Calculated properties

crystal & space group & case & method & result \\
\hline
orthorhombic C3 Ge1 Pb3 Sn1 & No. 25 & uniaxial strain ∥ [100]: -0.75% & MACE-MPA-0 (machine-learned potential) & energy relative to the unstrained cell 0.318 meV/atom; uniaxial stress, positive in tension -0.656 GPa \\
alpha-Ga₂O₃ & - & under biaxial strain of +0.5% in the (0001) plane & PET-OMAD-S (machine-learned potential) & energy relative to the unstrained cell 0.652 meV/atom; mean in-plane stress, positive in tension 2.151 GPa \\